Simulation summary

formula & space group & functional & remark & formation energy [eV per atom] & observed \\
\hline
PdPtNi4B2 & #38 & AM05 & doubtful: it includes the strain energy of another functional's geometry & -0.29 & - \\
Bi2Sb4STe8 & #8 & r2SCAN+D3(BJ) & - & -0.19 & - \\
AlGa3Bi4S8 & #2 & MACE-MPA-0 (machine-learned potential) & - & -0.51 & - \\
L12 titanium trialuminide & - & r2SCAN & - & -0.42 & TiAl3 (I4/mmm): formation enthalpy = -34 kcal/mol, or -0.369 eV/atom \\
Rb2ZrBrCl5 & I4mm & SevenNet-0 (machine-learned potential) & - & -1.99 & - \\
CsBeCl3 & #12 & PET-OMat-S (machine-learned potential) & - & -1.91 & - \\
BaSnS3 & #62 & mBEEF & doubtful: it includes the strain energy of another functional's geometry & -1.21 & - \\
La2Os4Ga3CuC2 & #107 & r2SCAN & - & -0.32 & - \\
RhZn2Al6 & #189 & HSE06 & doubtful: it includes the strain energy of another functional's geometry & -0.28 & - \\
Na4MgSiGeSe6 & #1 & LAK & doubtful: it includes the strain energy of another functional's geometry & -1.04 & - \\
Ti3VMo4Pd4 & #107 & vdW-DF2 & doubtful: it includes the strain energy of another functional's geometry & -0.28 & - \\
IrBiSe & P213 & r2SCAN+D3(BJ)-ATM & - & -0.34 & - \\
Ag8AlGa3 & #8 & PET-MAD-S 1.6 (machine-learned potential) & - & 0.02 & - \\
WTaAs3 & #12 & PBEsol & - & -0.24 & - \\
CdZn4Se4Te & #160 & r2SCAN & - & -0.73 & - \\
SrZn & #62 & PBEsol & - & -0.16 & - \\